Simulation summary

compound  space group  case  method  remark  result
amorphous In-Ga oxide (In:Ga = 3:1)  -  O atom (neighbours Ga at 1.85 Å (which has 4 O), In at 2.24 Å (6 O), In at 2.25 Å (5 O)), defect-free, quenched sample 3, 1 eV broadening, energy scale calibrated to ZnO's measured peak  r2SCAN with a full core hole  such values missed their lab check; a learned potential made the glass  O K-edge absorption onset at a cross section of 0.25 Mb 531.67 eV; O K-edge absorption centroid position in the 528–548 eV window 538.29 eV; oxygen K-edge absorption peak energy (1st of 2 peaks) 533.2 eV; O K-edge NEXAFS peak energy (2nd peak out of 2) 536.6 eV
Cu monomer on a pseudomorphic Zn monolayer supported on Cu(100)  -  -  RPBE  not checked against measurements; the added element's arrangement is assumed  adatom migration barrier for hopping in the most favourable direction 0.390 eV; Ea for exchange with a surface atom 0.414 eV
zinc-blende GeSi  F-43m  Pd on Si's site, ordered model, neutral, 1e20 defects/cm³  r2SCAN + T-matrix and Boltzmann transport  this method missed its lab check; may not be converged in the phonon mesh; rough, as its electronic state depends on the k-points; the real, disordered material conducts heat much less well; rough, as an atom is too loosely held to be harmonic  decrease in the lattice contribution to the thermal conductivity at 300 K 86 %; 300 K thermal resistivity rise due to defects 47 m K/kW
H interstitial near the amorphous HfO2/monolayer WSe2 interface  -  0.4 Å into the monolayer WSe2 from interface 1, bonded to 1 O at charge +1, bonded to 1 Hf at charge -1, Fermi level at the VBM of monolayer WSe2, against H2 molecules  r2SCAN+rVV10  one site in one model; its depth differs with its charge; not checked against measurements  defect formation energy E_f for q = +1 -0.43 eV; defect formation energy E_f for q = -1 1.50 eV
gas-phase reaction HfI4 + Si(NH2)4 → Hf(NH2)I3 + SiI(NH2)3  -  second reactant: a molecular model of an amino group; surface modeled: silicon nitride  ωB97M-V//ωB97X-D3(BJ)  not checked against measurements; the saddle lies below the separated products; another of the model's groups binds in the highest saddle, which may lie too low  enthalpy of activation at 298 K (singlet pathway, from separated reactants) -54.1 kJ mol⁻¹
H2O on α-cristobalite SiO2 (101) with 4.9 OCH3 per square nanometre  -  coverage 0.61 × 10¹⁴ cm⁻², molecular state  CCSD(T)-corrected RPA+rSE//r2SCAN+rVV10  not checked against measurements; at best metastable, as a reacted form is lower in r2SCAN+rVV10  adsorbate binding energy Eb (more negative = stronger binding) -0.44 eV
an O vacancy near the interface of amorphous Al2O3 on bixbyite In2O3(001)  -  2.5 Å into the bixbyite In2O3 from interface 2, total charge 0, reaction: the O vacancy + H2 → 2 H on its cations  r2SCAN+rVV10  one path at one site in one model; not checked against measurements  initial-state energy on the reaction path, measured from the bare neutral site and isolated H2 0.93 eV; relative energy of the transition state (zero: separated neutral site and H2 gas molecule) 1.25 eV; final-state energy relative to the isolated neutral site and gas-phase H2 -0.01 eV
an isolated pair of neutral Cr and Sr atoms  -  lowest electronic state found, relative to the separate atoms  scalar-relativistic Hartree-Fock  not checked against measurements  energy relative to the separated atoms at R = 0.6 Å 879.5 eV; energy relative to the separated atoms at R = 0.7 Å 526.0 eV; energy relative to the separated atoms at R = 0.8 Å 317.9 eV; energy relative to the separated atoms at R = 0.9 Å 196.5 eV; energy relative to the separated atoms at R = 1 Å 127.0 eV; energy relative to the separated atoms at R = 1.1 Å 83.84 eV
aqueous conversion of [Fe(C2H6NO)(H2O)4]²⁺ (octahedral, sextet, ligand bound by 1 alcohol O and 1 amine N) to [Fe(C2H7NO)(OH)(H2O)4]²⁺ (octahedral, sextet, ligand bound by 1 alcohol O, protonated at amine N)  -  balanced by liquid water; ligand, in any protonation state: ethanolamine  PBE0-D3(BJ)/SMD//B3LYP-D4 with no outer waters  not checked against measurements  standard Gibbs energy change (ΔG°, 25 °C) -2.1 kJ mol⁻¹
GaN  No. 186  B4 structure, biaxial tension with εxx = εyy and σzz = 0, z ⊥ (0001)  DFT (r2SCAN)  -  average in-plane true stress at 12% biaxial strain 31.4 GPa; average in-plane true stress at 14% biaxial strain 32.8 GPa; average in-plane true stress at 15% biaxial strain 32.8 GPa; average in-plane true stress at 15.2% biaxial strain 32.3 GPa; average in-plane true stress at 16% biaxial strain 20.9 GPa
oxygen vacancy in amorphous Ga–Zn–O (Ga:Zn = 5:1)  -  174-atom supercell, sample 2, EF at the CBM, referenced to ½O2  HISS  a learned potential made the glass; not checked against measurements  E_f + Em (lowest formation energy, long-range migration barrier), q = +2 6.24 eV
amorphous In-Zn oxide (In:Zn = 1:1)  -  O atom (neighbours In at 2.07 Å (which has 5 O), In at 2.09 Å (5 O), Zn at 2.27 Å (5 O)), defect-free, quenched sample 3, 1 eV broadening, energy scale calibrated to ZnO's measured peak  r2SCAN with a full core hole  such values missed their lab check; a learned potential made the glass  O K-edge absorption onset at a cross section of 0.25 Mb 530.77 eV; O K-edge absorption centroid position in the 528–548 eV window 538.14 eV; oxygen K-edge absorption peak energy (1st of 4 peaks) 532.2 eV; O K-edge NEXAFS peak energy (2nd peak out of 4) 535.4 eV; energy position of peak 3 of 4 in the O K-edge absorption spectrum 539.3 eV; photon energy of the 4th of 4 absorption maxima at the oxygen K edge 544.6 eV
the gas-phase ion-pair formation e⁻ + SnCl3(NMe2) → SnCl2(NMe2)⁺ + Cl⁻ + e⁻  -  -  B2GP-PLYP-D3(BJ)//ωB97X-D3(BJ)  not checked against measurements  thermochemical onset at 0 K 7.65 eV
reaction Ti(CH3CH(CH3)O)2(NH2)* → Ti(CH3CH(CH3)O)2* + NH2* on N/Ti-terminated TiN(100)  -  -  rev-vdW-DF2  this method puts whole depositions too far uphill  ΔE of reaction with adsorbates at infinite separation 1.08 eV
a-InGaZnO4 (6.9 OH/nm²)  -  surface O atom (bonded to Ga, and to Mo of the adsorbate; 0.5 Å below the adsorbate-free surface's top heavy atom; one of 2 alike) beside the adsorbed product of the step O-H* + O-MoO2Cl* → (O)2MoO2* + HCl (earlier: MoO2Cl2 binds at O-H and loses Cl as HCl), coverage 0.86 × 10¹⁴ cm⁻²  PBEsol ΔSCF on r2SCAN+rVV10 geometries  its lab check passed, but had no case like this; one small patch, and a learned potential made the glass; the surface is metastable, as it has a lower form; the product may have lower forms  O 1s XPS binding energy referred to the vacuum level of the surface before adsorption and calibrated to a single measured peak 535.84 eV; oxygen 1s core-electron binding energy shift (ΔCEBE) from the same level in the substrate 1.19 eV
wurtzite-type Al0.67Sc0.33N containing Si at 6.25% of cation sites and charge-balancing cation vacancies at 2.08% of cation sites  -  0 GPa, Al28Sc16Si3N48 quasirandom supercell, single configuration  hybrid DFT (HSE06)  the same calculation in r2SCAN+rVV10 missed its lab check  ε∞,⊥ 4.74; ε∞ parallel to c 4.94
the gas-phase dissociative electron attachment e⁻ + ReO2(OMe) → ReO(OMe)⁻ + O  -  -  B2GP-PLYP-D3(BJ)//ωB97X-D3(BJ)  not checked against measurements  thermochemical onset at 0 K 5.53 eV
Ru2LaGe2  No. 139  r²SCAN geometry  PBEsol + Boltzmann transport with a constant mean free path  the same calculation in r2SCAN missed its lab check; so anisotropic that a polycrystal's value can lie far from the mean  1/(e·abs(mean RH)) at 295 K 2.30 ×10²² cm⁻³; Hall mobility at 295 K divided by the mean free path in nm 1.58 cm²/Vs
Ir(111) slab with a CH3 adsorbate layer  -  1.03 nm² surface supercell  RPBE//rev-vdW-DF2  a forced packing, past saturation  coverage-averaged adsorption energy at 11.6/nm², per adsorbate, negative when stable -0.76 eV
wz-Al0.75Sc0.25N with a cation-site In concentration of 16.7%  -  zero pressure, single Al28Sc12In8N48 SQS realization, uniform (no nucleation or domain walls) switching through the layered hexagonal structure  HSE06 on r2SCAN+rVV10 geometries  -  computed band gap Eg (at the transition state) 3.16 eV
gas-phase dissociative electron attachment e⁻ + IrCp(C2H4)(CO) → Ir(C2H4)(CO) + Cp⁻  -  -  B2GP-PLYP-D3(BJ)//ωB97X-D3(BJ)  not checked against measurements  thermochemical onset at 0 K 2.59 eV
Al3Ru2  No. 139  native Ru interstitial, in an interstitial hole (non-split), lowest formation energy among the sites found  DFT (r2SCAN)  -  relaxation volume in a 125-site supercell 25.1 Å³
Si(100)-(2×1) passivated with one H per dimer atom (two per dimer)  -  etch step (*Si)2(*SiH)SiCl + HCl(g) → (*Si)(*SiH)SiCl2 + *SiH (HCl breaking the Si-Si back bond), surface unit cell of 1.18 nm²  r2SCAN+rVV10  this method missed its lab check on barriers; other bonds change too  activation energy from the adsorbed state 1.50 eV; TS energy relative to separated reactants 1.31 eV; energy barrier for the back reaction 1.44 eV; overall energy barrier (largest energy rise from any state to any later state) 1.50 eV
bare Cu(111) versus bare amorphous HfO2  -  initial uptake of HfCl4 after the inhibitor (dimethylamino)trimethylsilane (100 Pa; a layer with a one-molecule gap in each cell wherever it stays, which leaves bare HfO2 with none), precursor partial pressure 10 Pa  transition-state theory on r2SCAN+rVV10 (no better than guessing on published processes)  this method missed its lab check on sticking probabilities; first steps on ideal surfaces, not a film's selectivity; one patch of a glass that a learned potential made; the limits are for a further step that takes 1 s or no time; this approach missed its lab check on selectivity; uptake on bare HfO2 may be too high  lower limit of log10 of the uptake rate on Cu(111) over that on bare HfO2 (150 °C) -3.0; lower limit of log10 of the uptake rate on Cu(111) over that on bare HfO2 (250 °C) -5.5; lower limit of log10 of the uptake rate on Cu(111) over that on bare HfO2 (350 °C) -7.2; upper limit of log10 of the uptake rate on Cu(111) over that on bare HfO2 (150 °C) 0.0; upper limit of log10 of the uptake rate on Cu(111) over that on bare HfO2 (250 °C) 0.0; upper limit of log10 of the uptake rate on Cu(111) over that on bare HfO2 (350 °C) 0.0